DFT results

formula  space group  theory  V/N [Å³/atom]
SnPd2Sb  P-6m2  r²SCAN  20.3